Calculated properties

Compound & Symmetry & System & Theory & Remark & vF (Fermi-surface average) [×10⁵ m/s] \\
\hline
SrCdGe & Pnma, No. 62 & r2SCAN structure, axes b < a < c & r²SCAN & its Fermi surface is small, so slight doping could change this greatly & 3.88 \\
fluorite-type cobalt disilicide & - & r2SCAN structure & HSE & - & 9.97 \\
Pt5ZnP & P4/mmm, No. 123 & r2SCAN structure & r2SCAN + SOC & - & 4.93 \\
CaAuIn2 & Cmcm, No. 63 & r2SCAN structure, axes a < c < b & r²SCAN & - & 8.68 \\
V3CAs & Cmcm & r2SCAN structure, axes a < c < b & r²SCAN & - & 3.08 \\
Ti6Si2B & P-62m, No. 189 & r2SCAN structure & LAK & - & 3.37 \\
TiIrGe & Pnma, No. 62 & r2SCAN structure, axes b < a < c & r²SCAN & - & 2.38 \\
Pd8In2Se & P4/mmm & r2SCAN structure & r²SCAN & - & 5.03 \\
YRh3 & P63/mmc & r2SCAN structure & r²SCAN & - & 3.81 \\
CaCu5 & P6/mmm & r2SCAN structure & HSE & - & 10.7 \\
Pt2CuAl & P4/mmm, No. 123 & r2SCAN structure & r²SCAN & - & 7.81 \\
HfPtAl & P-62m, No. 189 & r2SCAN structure & HSE & - & 4.72 \\
copper germanium sulfide (Cu2GeS3) & Imm2, No. 44 & r2SCAN structure, axes a < c < b & GGA-PBEsol & its Fermi surface is small, so slight doping could change this greatly; it has a gap, or nearly one, in some functional, so may be no metal & 2.82 \\
La3HfSb5 & P63/mcm, No. 193 & r2SCAN structure & HSE & without dispersion, so weakly bound layers or chains may lie too far apart & 8.49 \\
La2Ru3Ge5 & Ibam & r2SCAN structure, axes c < a < b & GGA-PBEsol & - & 3.21 \\
Ca5Au2 & C2/c, No. 15 & r2SCAN structure, axes b < c < a & GGA-PBEsol & - & 3.69 \\
Lu2Ni2Al & Immm, No. 71 & r2SCAN structure, axes a < b < c & r²SCAN & - & 5.22 \\
Zr2Sb & I4/mmm & r2SCAN structure & LAK & - & 4.89 \\
skutterudite LaOs4As12 & - & r2SCAN structure & r²SCAN & - & 2.76 \\
A15 Nb3Pt & Pm-3n & r2SCAN structure & r²SCAN & the lattice has imaginary phonons at 295 K in one or more functionals & 2.15 \\
BaIrP & P213, No. 198 & r2SCAN structure & GGA-PBEsol & - & 4.08 \\
NiCuSb2 & P-3m1, No. 164 & r2SCAN structure & LAK & - & 9.28 \\
Sr3Hg2 & P4/mbm, No. 127 & r2SCAN structure & r²SCAN & a lower, magnetic state may exist & 4.13 \\
iridium oxide (IrO2) & P42/mnm, No. 136 & r2SCAN structure & HSE & - & 4.56 \\
BaPtSi3 & I4mm, No. 107 & r2SCAN structure & LAK & - & 7.39 \\
Zr5Sn3 & P63/mcm, No. 193 & r2SCAN structure & LAK & - & 3.66 \\
Y3Pd2Si3 & Cmcm & r2SCAN structure, axes a < b < c & r2SCAN + SOC & - & 4.37 \\
cubic zirconium carbide & - & r2SCAN structure & LAK & - & 7.09 \\
HfRhGe & Pnma, No. 62 & r2SCAN structure, axes b < a < c & r2SCAN + SOC & - & 2.99 \\
Ti8C5 & R-3m, No. 166 & r2SCAN structure & r²SCAN & - & 2.71 \\
Cr2B & I4/mcm & r2SCAN structure & LAK & the lattice has imaginary phonons at 295 K in one or more functionals & 3.54 \\
CsTe2O6 & Fd-3m & r2SCAN structure & GGA-PBEsol & - & 5.82 \\